formula; system; theory; remark; average length of the stretching bonds [Å]
OH-terminated α-cristobalite SiO₂(101) with 4.9 single Si-OH groups per nm²; "band of the Mo-O stretch of O bonded to Mo and Si (mixed with the Si-O stretch of O bonded to Mo and Si; bend of OH bonded to Si; one mode per cell) at the reacting site after the step O-H* + MoCl5 → O-MoCl4* + HCl, cell area 1.6 nm²"; rev-vdW-DF2; the product may have lower forms; 1.803